First-principles data

gas-phase abstraction Mo(N(CH3)2)4 + OH → Mo(CH3NCH2)(N(CH3)2)3 + H2O | PBE0-D3(BJ)//ωB97X-D3(BJ) (remark: the same calculation in ωB97M-V missed its lab check on transition metals' reaction enthalpies) | reaction enthalpy at 298 K: -196.8 kJ/mol
SiCl(CH3)3 adsorbed on Co(0001) | optB88-vdW//rev-vdW-DF2 (remark: the same calculation in rev-vdW-DF2 missed its lab check on binding energies) | harmonic free energy of adsorption at 10 Pa (200 °C): 0.53 eV | harmonic free energy of adsorption at 10 Pa (300 °C): 0.76 eV | harmonic free energy of adsorption at 10 Pa (400 °C): 1.00 eV
a-InGaZnO<sub>4</sub>, Zn atom (neighbours O at 1.92 and 2.00 Å; H at 1.62 and 1.67 Å; nearest metal Ga at 3.01 Å; 1.62 Å from the defect) at an O vacancy holding two H (charge +1; as two H on metals; the missing O was bonded to 1 Ga and 2 Zn; nearest metals Zn at 1.7 Å, Zn at 2.6 Å, Ga at 3.5 Å, Zn at 3.5 Å and Zn at 3.5 Å) | r2SCAN meta-GGA (remark: a learned potential made the glass; this form is never the stable one in HSE06) | net s spin on the atom (in its PAW sphere): -0.017 electrons | net p spin on the atom (in its PAW sphere): 0.044 electrons | net d spin on the atom (in its PAW sphere): 0.054 electrons
the reaction N(CH3)2* + CH3OH* → HN(CH3)2* + CH3O* on Mo(110) | harmonic transition-state theory on r2SCAN+rVV10//rev-vdW-DF2 (remark: the same calculation in rev-vdW-DF2 missed its lab check on barriers) | log10 of the forward rate constant in s⁻¹ (200 °C, per site at unit coverages): 7.3 | log10 of the forward rate constant in s⁻¹ (300 °C, per site at unit coverages): 8.2 | log10 of the forward rate constant in s⁻¹ (400 °C, per site at unit coverages): 8.8 | log10 of the backward rate constant in s⁻¹ (300 °C, per site at unit coverages): 1.7
the reaction Rh(C2H4)(Cp)* → Rh(Cp)* + C2H4* on Rh(211) | harmonic transition-state theory on r2SCAN+rVV10//rev-vdW-DF2 (remark: the same calculation in rev-vdW-DF2 missed its lab check on barriers; the slab's lower magnetic state isn't used) | log10 of the forward rate constant in s⁻¹ (200 °C): 10.9 | log10 of the forward rate constant in s⁻¹ (300 °C): 11.4 | log10 of the forward rate constant in s⁻¹ (400 °C): 11.7 | log10 of the backward rate constant in s⁻¹ (300 °C, per site at unit coverages): 3.4
*AlH(CH<sub>3</sub>)<sub>2</sub>Cl → *Al(CH<sub>3</sub>)<sub>2</sub>Cl + *H on the Al/Ir-terminated IrAl(110) facet | harmonic transition-state theory on RPBE//rev-vdW-DF2 | log10 of the backward rate constant in s⁻¹ (300 °C, per site at unit coverages): 10.9
solid AlF<sub>3</sub> (R-3c), etch reaction AlF3(s) + 3 CH4(g) → Al(CH3)3(g) + 3 HF(g) | ωB97M-V//r2SCAN+rVV10 (remark: only r2SCAN+rVV10 has a lab check's verdict) | overall reaction energy per atom removed: 9.04 eV
gaseous tetramethyltin (SnMe4), Sn atom (bonded to 4 C), isolated gas-phase molecule | RPBE ΔSCF on r2SCAN+rVV10 geometries (remark: its calibration, in a metal, may not carry over) | core-level Sn 3d5/2 binding energy (from the vacuum level, calibrated to one measured line): 491.12 eV
wurtzite ZnO with Mg on 4.17% of the cation sites, stress-free, one quasi-random Zn46Mg2O48 cell, single domain | DFT (PBEsol) (remark: the same calculation in r2SCAN+rVV10 missed its lab check) | piezoelectric constant d33: 12.0 pm/V | piezoelectric constant d31: -6.0 pm/V | piezoelectric constant d15: -13.5 pm/V | piezoelectric constant d33,f of a clamped film (along c): 5.89 pm/V
amorphous In-Ga-Zn-O (In:Ga:Zn = 1:1:2), In atom (bonded to 5 O; 3.91 Å from the defect) at interstitial H (charge -1; as H on metal; nearest metals Zn at 1.6 Å, Zn at 1.9 Å, Zn at 2.6 Å, Ga at 2.8 Å and Zn at 3.2 Å) | LAK on r2SCAN geometries (remark: such values missed their lab check, which had only other elements; a learned potential made the glass; usually not the lowest form at this charge) | quadrupole coupling C_Q of ¹¹⁵In: -115 MHz
perovskite SrTiO<sub>3</sub>:Ga,F (1 Ga_Ti + 1 F_O per 8 f.u.), most stable of the arrangements considered, mechanically free, symmetry Pm, pseudocubic a, b, c from shortest to longest | DFT (PBEsol) (remark: the same calculation in PBEsol on the r2SCAN+rVV10 structure missed its lab check; its symmetry isn't settled) | optical permittivity along a: 5.82 | optical permittivity along b: 5.86 | optical permittivity along c: 5.51
F-43m 3C-SiC with Ga impurities filling 3.12% of the Si sites (N_Ga = 1.5×10²¹ cm⁻³), periodically repeated neutral dopants, lattice constants fixed at the undoped r2SCAN values, no SOC | LAK on r2SCAN geometries (remark: not checked against measurements) | number of free holes per dopant: 1